Simulation summary

formula	system	functional	remark	isotropic Mo-95 hyperfine coupling constant of the atom with the largest spin density, charge state +1 [MHz]
an S vacancy near the interface of amorphous HfO2 on monolayer MoS2	1.5 Å into the monolayer MoS2 from interface 2, at a site bonded to 3 Mo	HSE06+D3(BJ)	one site in one model; this method missed its lab check	-21.1